First-principles data

1. crystalline GaP (F-43m) containing 6.25 Sn_Ga impurities per hundred Ga sites (1.5×10²¹ cm⁻³), periodic neutral impurities, r2SCAN lattice of the undoped host, spin-orbit coupling neglected: TASK on r²SCAN geometries (remark: not checked against measurements; the sampled k-points may miss some valleys) Fermi level above the conduction band edge 0.286 eV
2. γ-InSe (R3m) doped with Si on 2% of the In sites (3.4×10²⁰ cm⁻³), layered bulk, q = 0 dopants in a periodic supercell, site adjacent to 3 Se and 1 In on the −z side of its layer, cell fixed at the host r2SCAN+rVV10 lattice, dopant site 3m, spin-orbit coupling not included: r²SCAN on r²SCAN+rVV10 geometries (remark: not checked against measurements; another form is close in energy, and other methods may prefer it; the sampled k-points may miss some valleys) Fermi level above the conduction band edge (undoped host with as many electrons in jellium) 0.724 eV
3. ZnSe:Br (F-43m, N_Br = 6.9×10²⁰ cm⁻³, 3.12% of Se sites), periodic neutral impurities, r2SCAN lattice of the undoped host, spin-orbit coupling neglected: HSE06 on r²SCAN geometries (remark: not checked against measurements) Fermi level above the conduction band edge (undoped host with as many electrons in rigid bands) 1.194 eV, density of states at the Fermi level (undoped host with as many electrons in rigid bands) 1.7e+21 per eV per cm³
4. In-site-doped In2O3 (Ia-3) with [Nb]/([Nb] + [In]) = 1.56% (4.8×10²⁰ cm⁻³), periodic supercell, dopant charge state q = 0, site next to 6 O, undoped r2SCAN cell parameters, site point group 2, SOC not included: LAK on r²SCAN geometries (remark: not checked against measurements) Fermi level above the conduction band edge (undoped host with as many electrons in rigid bands) 1.172 eV, density of states at the Fermi level (undoped host with as many electrons in rigid bands) 1.6e+21 per eV per cm³
5. BN in the cubic F-43m structure with 3.12% of the B atoms replaced by Si (2.7×10²¹ cm⁻³), periodic neutral impurities, r2SCAN lattice of the undoped host, spin-orbit coupling neglected: TASK on r²SCAN geometries (remark: not checked against measurements) Fermi level above the conduction band edge (undoped host with as many electrons in rigid bands) 0.785 eV, density of states at the Fermi level (undoped host with as many electrons in rigid bands) 5.5e+21 per eV per cm³
6. Ta-doped Zn2SnO4 (P4122), 25% Ta_Sn, 3.1×10²¹ cm⁻³, periodic neutral impurities, r2SCAN lattice of the undoped host, spin-orbit coupling neglected: TASK on r²SCAN geometries (remark: not checked against measurements; the band is ill-defined, so it's taken as rigid; the Fermi level is uncertain; dopant states pin the Fermi level, so the carrier count is an estimate) Fermi level above the conduction band edge 1.490 eV
7. MgZnO2 (Pmc21) with Mo on 6.25% of the Mg sites (1.3×10²¹ cm⁻³), ordered alloy, periodic array of neutral dopants, at the undoped r2SCAN lattice, site symmetry 1, no spin-orbit coupling: LAK on r²SCAN geometries (remark: not checked against measurements; another form is close in energy, and other methods may prefer it) Fermi level above the conduction band edge (undoped host with as many electrons in jellium) 1.086 eV
8. crystalline AlP (F-43m) containing 6.25 S_P impurities per hundred P sites (1.5×10²¹ cm⁻³), periodic neutral impurities, r2SCAN lattice of the undoped host, spin-orbit coupling neglected: HSE06 on r²SCAN geometries (remark: not checked against measurements) Fermi level above the conduction band edge (undoped host with as many electrons in rigid bands) 0.534 eV, density of states at the Fermi level (undoped host with as many electrons in rigid bands) 5.2e+21 per eV per cm³
9. rutile GeO2 (P42/mnm) with Cl/(Cl+O) = 3.12% (2.2×10²¹ cm⁻³), periodic neutral impurities, r2SCAN lattice of the undoped host, spin-orbit coupling neglected: HSE06 on r²SCAN geometries (remark: not checked against measurements) Fermi level above the conduction band edge (undoped host with as many electrons in jellium) 1.657 eV
10. BAs (F-43m) with Si on 1.56% of the B sites (5.7×10²⁰ cm⁻³), periodic array of neutral dopants, at the undoped r2SCAN lattice, no spin-orbit coupling: DFT (r2SCAN) (remark: not checked against measurements) Fermi level above the conduction band edge (undoped host with as many electrons in rigid bands) 0.199 eV, density of states at the Fermi level (undoped host with as many electrons in rigid bands) 4.6e+21 per eV per cm³
11. wurtzite-phase CdS (P6_3mc) with an Ga concentration of 5.5×10²⁰ cm⁻³ (2.78% of the Cd sites), periodic dopant array, charge state q = 0, cell fixed to the undoped r2SCAN+rVV10 lattice, no SOC: TASK on r²SCAN geometries (remark: not checked against measurements) Fermi level above the conduction band edge 0.781 eV
12. crystalline BAs (F-43m) containing 6.25 Sn_B impurities per hundred B sites (2.3×10²¹ cm⁻³), periodic neutral impurities, r2SCAN lattice of the undoped host, spin-orbit coupling neglected: TASK on r²SCAN geometries (remark: not checked against measurements; the Fermi level is uncertain) Fermi level above the conduction band edge 0.461 eV
13. 3C-SiC:Se (F-43m, 1.56% of C sites, [Se] = 7.6×10²⁰ cm⁻³), periodic neutral impurities, r2SCAN lattice of the undoped host, spin-orbit coupling neglected: HSE06 on r²SCAN geometries (remark: not checked against measurements; the Fermi level is uncertain) Fermi level above the conduction band edge 0.564 eV
14. SrTiO3 in the cubic Pm-3m structure with 6.25% of the Sr atoms replaced by La (1.0×10²¹ cm⁻³), periodic neutral impurities, r2SCAN lattice of the undoped host, spin-orbit coupling neglected: TASK on r²SCAN geometries (remark: not checked against measurements; forms that distort the whole host were lower) Fermi level above the conduction band edge (undoped host with as many electrons in jellium) 0.140 eV
15. crystalline ZnSe (F-43m) containing 6.25 Al_Zn impurities per hundred Zn sites (1.4×10²¹ cm⁻³), periodic neutral impurities, r2SCAN lattice of the undoped host, spin-orbit coupling neglected: HSE06 on r²SCAN geometries (remark: not checked against measurements) Fermi level above the conduction band edge (undoped host with as many electrons in rigid bands) 1.405 eV, density of states at the Fermi level (undoped host with as many electrons in rigid bands) 5.7e+21 per eV per cm³
16. rutile GeO2 (P42/mnm) with F on 3.12% of the O sites (2.2×10²¹ cm⁻³), periodic array of neutral dopants, at the undoped r2SCAN lattice, no spin-orbit coupling: HSE06 on r²SCAN geometries (remark: not checked against measurements) Fermi level above the conduction band edge 1.622 eV
17. InAlP2 (P-4m2) with Se on 3.12% of the P sites (6.8×10²⁰ cm⁻³), ordered alloy, periodic array of neutral dopants, at the undoped r2SCAN lattice, no spin-orbit coupling: HSE06 on r²SCAN geometries (remark: not checked against measurements; the sampled k-points may miss some valleys) Fermi level above the conduction band edge (undoped host with as many electrons in jellium) 0.309 eV
18. HfS2, P-3m1 phase, with 2.08% of S replaced by Cl (6.2 × 10^20 cm^-3), bulk layered material, ordered neutral dopants, lattice constants fixed at pristine r2SCAN+rVV10 values, SOC neglected: HSE06 on r²SCAN+rVV10 geometries (remark: not checked against measurements) Fermi level above the conduction band edge (undoped host with as many electrons in jellium) 0.116 eV
19. Sb-substituted Zn2SnO4 (P4122) (6.25% Sn-site substitution, [Sb] = 7.7×10²⁰ cm⁻³), periodic neutral impurities, r2SCAN lattice of the undoped host, spin-orbit coupling neglected: LAK on r²SCAN geometries (remark: not checked against measurements) Fermi level above the conduction band edge 0.935 eV
20. BAs:Sn (F-43m, N_Sn = 5.7×10²⁰ cm⁻³, 1.56% of B sites), periodic neutral impurities, r2SCAN lattice of the undoped host, spin-orbit coupling neglected: DFT (r2SCAN) (remark: not checked against measurements) Fermi level above the conduction band edge (undoped host with as many electrons in jellium) 0.199 eV
21. SnO2:Br (P42/mnm, 1.04% of O sites, [Br] = 5.7×10²⁰ cm⁻³), ordered neutral dopants, lattice constants fixed at pristine r2SCAN values, dopant site symmetry mm2, SOC neglected: DFT (r2SCAN) (remark: not checked against measurements; another form is close in energy, and other methods may prefer it) Fermi level above the conduction band edge 0.891 eV
22. wurtzite-phase CdSe (P6_3mc) with an Al concentration of 2.4×10²⁰ cm⁻³ (1.39% of the Cd sites), periodic dopant array, charge state q = 0, cell fixed to the undoped r2SCAN+rVV10 lattice, no SOC: LAK on r²SCAN geometries (remark: not checked against measurements) Fermi level above the conduction band edge (undoped host with as many electrons in jellium) 0.740 eV
23. α-Ga2O3 (R-3c) doped with F on 4.17% of the O sites (2.6×10²¹ cm⁻³), periodic neutral impurities, r2SCAN lattice of the undoped host, spin-orbit coupling neglected: LAK on r²SCAN geometries (remark: not checked against measurements) Fermi level above the conduction band edge 1.774 eV
24. MgZnO2 in space group Pmc2₁ with 3.12% Hf substitution on the Mg sublattice, 6.6×10²⁰ cm⁻³, neutral dopants arranged periodically in an ordered alloy, fixed undoped r2SCAN cell, without spin-orbit interaction: LAK on r²SCAN geometries (remark: not checked against measurements) Fermi level above the conduction band edge (undoped host with as many electrons in jellium) 1.087 eV
25. InN (P63mc) with C on 6.25% of the In sites (2.0×10²¹ cm⁻³), periodic array of neutral dopants, at the undoped r2SCAN lattice, site symmetry m, no spin-orbit coupling: TASK on r²SCAN geometries (remark: not checked against measurements; the host is distorted throughout the cell) Fermi level above the conduction band edge (undoped host with as many electrons in rigid bands) 2.061 eV, density of states at the Fermi level (undoped host with as many electrons in rigid bands) 2.7e+21 per eV per cm³
26. MgZnO2 (Pmc21) with 6.25% of the Zn sites occupied by Sb (1.3×10²¹ cm⁻³), ordered alloy, neutral dopant supercell, cell not relaxed after doping (undoped r2SCAN lattice), m site, no spin-orbit: DFT (r2SCAN) (remark: not checked against measurements; another form is close in energy, and other methods may prefer it; the Fermi level is uncertain) Fermi level above the conduction band edge 0.682 eV
27. α-Ga2O3 (R-3c) doped with Zr on 3.12% of the Ga sites (1.3×10²¹ cm⁻³), periodic neutral impurities, r2SCAN lattice of the undoped host, spin-orbit coupling neglected: HSE06 on r²SCAN geometries (remark: not checked against measurements) Fermi level above the conduction band edge 1.285 eV
28. cubic SrTiO3 (Pm-3m) with H on 2.08% of the O sites (1.0×10²¹ cm⁻³), periodic array of neutral dopants, at the undoped r2SCAN lattice, no spin-orbit coupling: TASK on r²SCAN geometries (remark: not checked against measurements) Fermi level above the conduction band edge 0.135 eV
29. R3m InGaZnO4 with Sc substituted for 6.25% of the Zn atoms (7.7×10²⁰ cm⁻³), Ga/Zn layer-ordered crystal, periodic neutral dopants, pristine r2SCAN cell, no SOC: LAK on r²SCAN geometries (remark: not checked against measurements) Fermi level above the conduction band edge (undoped host with as many electrons in rigid bands) 0.971 eV, density of states at the Fermi level (undoped host with as many electrons in rigid bands) 1.5e+21 per eV per cm³
30. Mo-substituted ZnO (P63mc, Zn-site dopant fraction 1.39%, dopant density 5.9×10²⁰ cm⁻³), regular array of uncharged dopant atoms, r2SCAN-optimized cell of the undoped host, site point group 3m, spin-orbit effects omitted: DFT (r2SCAN) (remark: not checked against measurements; the Fermi level is uncertain) Fermi level above the conduction band edge 1.199 eV
31. MgZnO2 in space group Pmc2₁ with 3.12% Zr substitution on the Mg sublattice, 6.6×10²⁰ cm⁻³, neutral dopants arranged periodically in an ordered alloy, fixed undoped r2SCAN cell, without spin-orbit interaction: TASK on r²SCAN geometries (remark: not checked against measurements) Fermi level above the conduction band edge (undoped host with as many electrons in jellium) 1.033 eV
32. GaAlAs2 (P-4m2) with Si on 3.12% of the Ga sites (3.4×10²⁰ cm⁻³), ordered alloy, periodic array of neutral dopants, at the undoped r2SCAN lattice, no spin-orbit coupling: LAK on r²SCAN geometries (remark: not checked against measurements; the sampled k-points may miss some valleys) Fermi level above the conduction band edge (undoped host with as many electrons in jellium) 0.313 eV